Calculated properties

crystal & symmetry & system & method & calculated band gap [eV] \\
\hline
IrRh6In & P4/mmm & ε_[001] = +1.5%, uniaxial & rev-vdW-DF2 & 0.00 \\
CdSr2IrO5 & Immm & - & LAK & 0.00 \\
Zr3Ta5Si8 & Pm & - & AM05 & 0.00 \\
Fe7InN2 & Fm-3m & +1.5% biaxial strain parallel to (001), zero out-of-plane strain & PBEsol & 0.00 \\
ordered Sr0.5Ca0.5SO4 & R-3 & - & HSE12 & 8.61 \\
Li2MnCl4 & I-4 & - & sX-LDA & 5.53 \\
Nb2Co2GaBi & I-42d & - & HSE06 & 1.33 \\
ordered SnS0.2Te0.8 & R-3m & +2% (10-10) biaxial strain & HSE06 & 0.00 \\
Ta2MnNi & P4/mmm & - & SOGGA & 0.00 \\
Pd5ZnSb & P4/mmm & - & HSE06 & 0.00 \\
BeMnS2 & I-42d & - & PBEsol & 1.66 \\
MgSnSb2O8 & C2/m & - & LDA & 0.78 \\